Calculated properties

Formula & Case & Theory & Remark & Result \\
\hline
gas-phase reaction Cu(acnac)2 → Cu(acnac) + acnac & acnac: 4-methylamino-3-penten-2-onato & PBE0-D3(BJ) & - & Cu-N bond length to the leaving ligand in the reactant 1.957 Å; Cu-O bond length to the leaving ligand in the reactant 1.920 Å; total Wiberg-Mayer bond order to the leaving ligand 0.61; atoms-in-molecules (AIM) charge on the leaving ligand in the reactant -0.58 e; electronic bond dissociation energy without fragment relaxation 392 kJ mol⁻¹ \\
amorphous-state AlOF & reaction Al* + 3 F* + 3 HCOOH(g) → Al vacancy + Al(HCOO)3(g) + 3 HF(g) at a top Al atom (originally bonded to 4 F and 2 O), in a rebuilt form of the surface, 1.39 nm² cell & ωB97M-V//r2SCAN+rVV10 & r2SCAN+rVV10 missed its lab check on which materials etch; one site of one small amorphous model & overall reaction energy, normalised to the number of atoms removed 5.21 eV \\
amorphous Ga2O3 & Ga atom (bonded to 5 O at 1.89 to 2.04 Å) (the lower in coupling of 2 such), defect-free, quenched sample 3 & DFT (r2SCAN) & such values missed their lab check; a learned potential made the glass & ⁷¹Ga C_Q 17.0 MHz; η (EFG) 0.29 \\
the gas-phase dissociation SiFI⁺ → SiI + F⁺ & - & ωB97M-V//ωB97X-D3(BJ) & not checked against measurements & fragmentation energy at 0 K 14.18 eV \\
a free-standing (111) film of 8 cation layers cut from polar orthorhombic (Pca21) HfO2 & polar axis c, with 4 H2O taken up on each face and 1 × (H⁺ taken off on the positive face and H⁺ added on the negative face) per 45 Å² cell & r2SCAN+rVV10 & not checked against measurements & specific surface energy (mean of both faces, relative to the crystal and free H2O at 0 K) -0.29 J/m²; relative energy ΔE taking the bulk m-phase (P21/c) and isolated H$_{2}$O at 0 K as zero -6.5 meV per cation; total energy of the corresponding bulk phase relative to the bulk m-phase (P21/c) 44.8 meV per cation; E$_{ads}$(H$_{2}$O) per cell vs. the bare slab (negative = favourable) -12.190 eV \\
4H-SiC & Cr replacing Si (Cr$_\text{Si}$), 4H polytype, charge -1, spin 3/2, on the quasi-cubic site of Si, about Cs symmetry, nucleus: C with 3 Si at 1.83 to 1.86 Å and 1 Cr at 2.00 Å, 2.0 Å from the atom with the most spin, mean of 2 alike & DD-PBE0 on HSE06 geometries & - & A$_{iso}$(¹³C) -13.3 MHz; ¹³C anisotropic hyperfine parameter b (A∥ = a + 2b) -1.10 MHz; net spin within the atom's Voronoi cell -0.021 electrons \\
Re_Hf defect in a free-standing 1T-HfS$_{2}$ monolayer & - & r2SCAN+rVV10 & such values missed their lab check & (+1/+2) thermodynamic transition level above the valence band edge -0.45 eV; (+1/+2) thermodynamic transition level below the conduction band edge 2.08 eV; charge-state transition energy E(+2/+1) on the absolute vacuum scale -7.16 eV; (0/+1) thermodynamic transition level above the valence band edge -0.08 eV; (0/+1) thermodynamic transition level below the conduction band edge 1.71 eV; charge-state transition energy E(+1/0) on the absolute vacuum scale -6.79 eV \\
clean (100) surface of TiN & reaction [CH3S]* + Ru(tmm)(CO)3 → [CH3S]Ru(tmm)(CO)2* + CO (Ru(tmm)(CO)3 = tricarbonyl(trimethylenemethane)ruthenium) at a full inhibitor layer of methanethiol (bound by MeSH → CH3S* + ½ H2; 6.2 per nm²), 1.78 nm² cell & r2SCAN+rVV10 & not checked against measurements; an unconfirmed saddle & transition-state level, with the zero of energy at the separated reactants 1.47 eV; activation barrier from the adsorbed state 1.94 eV \\
electron-induced heterolytic cleavage GeHI$_{2}$ → GeHI⁺ + I⁻ in the gas phase & - & B2GP-PLYP-D3(BJ)//ωB97X-D3(BJ) & not checked against measurements & thermodynamic threshold (T = 0 K) 7.40 eV \\
Ta- and N-doped o-HfO$_{2}$ (Pca2₁), Ta on 6.25% of cation sites and N on 3.12% of anion sites & stress-free, one quasi-random Hf30Ta2O62N2 cell & DFT (LDA) & not checked against measurements & bulk modulus (Voigt–Reuss–Hill average) 241 GPa; shear modulus (Voigt–Reuss–Hill average) 121 GPa \\
bare Mo(110) & C atom (bonded to 3 H and C; C-C 1.53 Å) of intact adsorbed ZnEt2, coverage 0.89 per nm² & r2SCAN+rVV10 & at best metastable, as a reacted form is lower & smallest bond length d(C–H) 1.09 Å; largest bond length d(C–H) 1.10 Å; Δz above the uppermost heavy atom of the adsorbate-free surface 4.1 Å \\
one Cr atom on free-standing monolayer 1H-WS2 with two neighbouring S vacancies in the upper face & where it lands from above & r2SCAN+rVV10 & this method missed its lab check & height relative to the layer mid-plane (negative below) 2.06 Å \\